Calculated properties

the Ni-Rh-Co compound NiRh3Co4 (space group P4mm) was studied in GAM, where its density of states within about 0.2 eV of the Fermi level equals 1.236 states/eV per atom, its spin polarisation near the Fermi level equals -42.93 % and its largest spin moment on one atom equals 1.927 μB.
1T-NbSe2 (under uniaxial strain of +2.4% in the [1-100] direction, other dimensions fixed) was studied in MS-PBEl, where its density of states within about 0.2 eV of the Fermi level equals 0.627 states/eV per atom and its mean Fermi velocity equals 4.361 10⁵ m/s.
Within DFT-PBEsol, ordered Sn0.5Ge0.5InP2 (space group Fmm2) is found to have a density of states within about 0.2 eV of the Fermi level of 0.114 states/eV per atom.
BaLa2Co (space group R-3m) was studied in DFT-HSE06, where its density of states within about 0.2 eV of the Fermi level equals 0.770 states/eV per atom, its mean Fermi velocity equals 3.627 10⁵ m/s, its shear modulus (Hill average) equals 7.11 GPa, its Young's modulus (Hill average) equals 19.15 GPa, its elastic constant C11 equals 43.48 GPa and its elastic constant C12 equals 18.54 GPa.
the Rh-Ag-Cu-Al compound RhAgCu5Al (space group Pmm2) (+3.38% shear deformation between [010] and [001]) was studied in N12, where its density of states within about 0.2 eV of the Fermi level equals 0.387 states/eV per atom.
bcc Ta was studied in BEEF-vdW, where its density of states within about 0.2 eV of the Fermi level equals 1.387 states/eV per atom and its mean Fermi velocity equals 5.727 10⁵ m/s.
the platinum gold oxide PtAuO2 (space group P2/m) (under uniaxial strain of -3% in the [001] direction, other dimensions fixed) was studied in DFT-r2SCAN, where its density of states within about 0.2 eV of the Fermi level equals 0.321 states/eV per atom, its energy relative to the unstrained cell equals 8.220 meV/atom and its uniaxial stress, positive in tension equals -5.946 GPa.
Within DFT-PBEsol, SmIn2O4Cl (space group P4/mmm) is found to have a density of states within about 0.2 eV of the Fermi level of 0.593 states/eV per atom, a spin polarisation near the Fermi level of 88.75 % and a largest spin moment on one atom of 4.838 μB.
the Au-In-Sn compound Au6InSn2 (space group C2/m) was studied in BLYP, where its density of states within about 0.2 eV of the Fermi level equals 0.333 states/eV per atom.
TiVN2 (space group C2/m) (-0.75% uniaxial strain along [001]) was studied in LAK, where its density of states within about 0.2 eV of the Fermi level equals 0.312 states/eV per atom.
Within PBEsol+SOC, the iron selenide FeSe (space group P63/mmc) is found to have a density of states within about 0.2 eV of the Fermi level of 1.069 states/eV per atom, a largest spin moment on one atom of 2.049 μB and a largest orbital moment on one atom, in size of 0.071 μB.
Within DFT (LDA), the Sc-Ir-Zn compound Sc3Ir2Zn (space group P4/mmm) is found to have a density of states within about 0.2 eV of the Fermi level of 0.392 states/eV per atom.
Within DFT-r2SCAN, MgCo6GaC2 (space group Fm-3m) (spins ferromagnetic) is found to have a density of states within about 0.2 eV of the Fermi level of 0.412 states/eV per atom, a spin polarisation near the Fermi level of 4.70 % and a largest spin moment on one atom of 1.045 μB.
the gold copper antimonide Au2CuSb (space group P4/mmm) (at the lattice parameters of Au2CuBi) was studied in AM05 (remark: doubtful), where its density of states within about 0.2 eV of the Fermi level equals 0.306 states/eV per atom.
Ge3S2Te4 (space group P3m1) (pressurized to 3 GPa) was studied in vdW-DF3-opt2, where its density of states within about 0.2 eV of the Fermi level equals 0.613 states/eV per atom.
Within DFT-r2SCAN, the ruthenium iron oxide RuFeO3 (space group R3c) is found to have a density of states within about 0.2 eV of the Fermi level of 0.443 states/eV per atom, a spin polarisation near the Fermi level of 88.86 % and a largest spin moment on one atom of 3.789 μB.